First-principles data

[hybrid DFT (HSE06)] TiNbMoCu in F-43m, +1% biaxial strain in the (001) plane: computed E_g = 0.0 eV
[DFT (r2SCAN)] Rb2CuAgZn2Se4 in C2/m: average volume per atom = 27 Å^3/atom
[DFT (PBEsol)] LiZnGe in F-43m: Debye temperature from elastic constants = 134.9 K
[DFT (PBEsol)] Ga5BAs6 in Pmm2: heat of formation = -0.2 eV per atom
[hybrid DFT (HSE06)] CaPt3Ga4 in P4/mmm: elastic modulus C33 = 153.6 GPa, elastic modulus C44 = 14.90 GPa, Poisson's ratio ν_H in the Hill approximation = 0.438, v_L (polycrystal) = 3.490 km/s, polycrystalline shear wave velocity = 1.157 km/s, Debye temperature from elastic constants = 147.8 K
[WC] Zr5Mo in Cmmm: DOS within ~0.2 eV of E_F = 1.248 states/eV per atom
[PET-OMat-S (machine-learned potential)] ZnTl2 in I4/mcm, on the lattice of ZnIn2 (remark: without LO-TO splitting): maximum zone-center phonon frequency (no LO-TO splitting) = 171 1/cm
[MACE-MPA-0 (machine-learned potential)] PdZn2 in Fm-3m, on the lattice of PdAl2: softest optical mode frequency at q = 0 (negative if unstable) = 143.9 1/cm
[hybrid DFT (HSE06)] Y2WN4 in Fddd, on the lattice of La2WN4: computed E_g^dir = 2.312 eV
[r²SCAN+rVV10+SOC] C3ClN in P21/m: heat of formation = 0.6 eV per atom
[PBEsol+DMFT] Ta3Nb2CN4 in P-6m2: highest long-lived on-site d-electron moment in the paramagnetic (PM) phase = 0.072 μ_B, maximum equal-time d-shell moment = 1.624 μ_B, m*/m_band = 1.058
[DFT (r2SCAN)] Ti4PAsBiSb in P2/m, +3% biaxial strain in the (001) plane, other dimensions held: mean nearest-neighbour (NN) spacing = 2.592 angstrom, d_min(P–first shell) = 2.424 angstrom, longest P bond length in the first coordination shell = 2.474 angstrom
[HISS] stannite Cu2HgSnSe4: computed E_g^dir = 0.825 eV; vs experiment: band gap = 0.17 eV (stannite, 300 K, direct)
[PET-OMAD-S (machine-learned potential)] Nb3Ta2Mo2 in R-3m (remark: without LO-TO splitting): maximum zone-center phonon frequency (no LO-TO splitting) = 216 1/cm
[DFT (r2SCAN)] BaPdZn2Sn in Imm2, at 2 GPa (remark: without LO-TO splitting): maximum zone-center phonon frequency (no LO-TO splitting) = 185 1/cm
[PET-OMAD-S (machine-learned potential)] Sc2SbP in P63/mmc: softest optical mode frequency at q = 0 (negative if unstable) = 77.62 1/cm
[DFT (r2SCAN)] ScVO4 in P2/c, -1.6% uniaxial strain along [010]: longest Sc bond length in the first coordination shell = 2.346 angstrom, average strain perpendicular to the loading direction = 0.323 %
[HSE12s] MgPtPd2 in P4/mmm, +2% biaxial strain in the (001) plane: softest optical mode frequency at q = 0 (negative if unstable) = 109.8 1/cm
[DFT (PBEsol)] PdPtIn2 in Immm: average volume per atom = 17 Å^3/atom
[DFT (PBEsol)] W2IrCuAl2 in F222: compression modulus = 225 GPa
[PET-MAD-S 1.6 (machine-learned potential)] RaSnF6 in R-3: elastic modulus C44 = 11.28 GPa, Poisson's ratio ν_H in the Hill approximation = 0.292, v_L (polycrystal) = 3.388 km/s, polycrystalline shear wave velocity = 1.837 km/s, Debye temperature from elastic constants = 245.4 K
[vdW-DF3-opt1] Ir4Bi4TeSe3 in R3 (remark: doubtful: it includes the strain energy of another functional's geometry): heat of formation = -0.2 eV per atom
[WC] InZrCu4 in F-43m: heat of formation = -0.2 eV per atom
[DFT (PBEsol)] La2Rh2Ag in P2/m, +1.2% biaxial strain in the (001) plane (remark: doubtful: it relaxed to a cell whose proportions differ from the given one's by over 8%): softest optical mode frequency at q = 0 (negative if unstable) = 45.36 1/cm